r²SCAN+rVV10 predicts that Cu1 Mo1 Ni1 Ti3 (space group I4/mmm) (+2% (110) biaxial strain) has a N(E) within ~0.4 eV of EF of 1.062 states/eV per atom, an E_strained − E_unstrained of 6.284 meV/atom and an average in-plane stress (σxx + σyy)/2 (tensile > 0) of 3.698 GPa.
DFT (LDA) predicts that Ge1 Sn1 Zr4 (space group Imma) has a N(E) within ~0.4 eV of EF of 0.787 states/eV per atom.
SOGGA gives CoNi3Si8 (space group Cmmm) a N(E) within ~0.4 eV of EF of 0.198 states/eV per atom.
DFT-PBEsol predicts that Ga1 Hf3 Ru2 (space group P4/mmm) has a N(E) within ~0.4 eV of EF of 0.614 states/eV per atom and a maximum zone-centre vibrational frequency of the computational cell of 211.8 cm-1.
PBEsol+SOC predicts that Fe1 Ni1 Y2 (space group P4/mmm) has a N(E) within ~0.4 eV of EF of 1.149 states/eV per atom, a maximum local spin moment of 2.179 μ_B and a maximum absolute m_orb over all atomic sites of 0.090 μ_B.
DFT-HSE06 predicts that CrAu5 (space group Cmmm) has a N(E) within ~0.4 eV of EF of 0.218 states/eV per atom and a maximum local spin moment of 4.122 μ_B.
DFT-r2SCAN predicts that Mo1 V8 W1 (space group P-1) has a N(E) within ~0.4 eV of EF of 1.311 states/eV per atom, a maximum zone-centre vibrational frequency of the computational cell of 264.1 cm-1 and an excess enthalpy over a mechanical mixture of I4/m MoV4 and I4/m WV4 of 1.019 meV/atom.
N12 gives Pt1 S1 Te1 (space group P3m1) a N(E) within ~0.4 eV of EF of 0.298 states/eV per atom.
BEEF-vdW gives As1 P1 S4 Sc6 (space group C2/m) a N(E) within ~0.4 eV of EF of 0.483 states/eV per atom and an excess enthalpy over a mechanical mixture of P-3m1 Sc3AsS2 and P-3m1 Sc3PS2 of 1.428 meV/atom.
r²SCAN+SOC predicts that Mo2 Si8 V1 W1 (space group Pmmm) has a N(E) within ~0.4 eV of EF of 0.242 states/eV per atom.
DFT-HSE06 gives Ga2Al3O8 (space group C2/m) (-2% biaxial strain in the (010) plane) a N(E) within ~0.4 eV of EF of 0.262 states/eV per atom, an E_strained − E_unstrained of 9.004 meV/atom and an average in-plane stress (σxx + σyy)/2 (tensile > 0) of -7.638 GPa.
rVV10 predicts that Sn2TiSe6 (space group C2/m) has a N(E) within ~0.4 eV of EF of 0.421 states/eV per atom, a shear modulus (VRH average) of 12.54 GPa, a polycrystalline Young's modulus (Hill) of 33.52 GPa, a maximum zone-centre vibrational frequency of the computational cell of 239.8 cm-1 and a Poisson's ratio νH in the Hill approximation of 0.336.
DFT-PBEsol gives Cu2SiO4 (space group I-42d) (+1.6% biaxial strain in the (001) plane, other dimensions held) a N(E) within ~0.4 eV of EF of 0.849 states/eV per atom, a spin polarization P close to the Fermi level of -28.98 % and a maximum local spin moment of 0.397 μ_B.
DFT-PBEsol predicts that Pd4 Ru2 Sc3 Zr3 (space group I4/mmm) (+1.6% (110) biaxial strain) has a N(E) within ~0.4 eV of EF of 0.696 states/eV per atom and an average in-plane stress (σxx + σyy)/2 (tensile > 0) of 3.502 GPa.
DFT-PBEsol gives Mo3 Nb2 Ta1 (space group P2/m) a N(E) within ~0.4 eV of EF of 0.713 states/eV per atom.
WC predicts that H5 K2 Mn1 (space group P4/mmm) (remark: not the ground state) has a N(E) within ~0.4 eV of EF of 0.454 states/eV per atom and a maximum local spin moment of 2.480 μ_B.
DFT-HSE06 gives Na1 Se1 (space group P-62m) a N(E) within ~0.4 eV of EF of 0.267 states/eV per atom.
DFT (LDA) gives Ge1 Si1 Ta10 (space group C2/m) a N(E) within ~0.4 eV of EF of 0.821 states/eV per atom.
WC gives Bi1 In1 O2 Y6 (space group Fm-3m) a N(E) within ~0.4 eV of EF of 0.859 states/eV per atom.
DFT-r2SCAN predicts that Zr4HfGa (space group P4/mmm) has a N(E) within ~0.4 eV of EF of 1.100 states/eV per atom and a maximum zone-centre vibrational frequency of the computational cell of 216.6 cm-1.
optB86b-vdW gives Ag1 Al3 Ni2 (space group P2/m) a N(E) within ~0.4 eV of EF of 0.316 states/eV per atom.
DFT (LDA) gives O1 Sb1 Ta1 (space group P21/c) a N(E) within ~0.4 eV of EF of 0.482 states/eV per atom.
r²SCAN+rVV10 gives Ni1 Ru1 Y4 (space group I422) a N(E) within ~0.4 eV of EF of 1.044 states/eV per atom.
r²SCAN+SOC predicts that Mo1 Nb2 W1 (space group P4/mmm) has a N(E) within ~0.4 eV of EF of 0.686 states/eV per atom.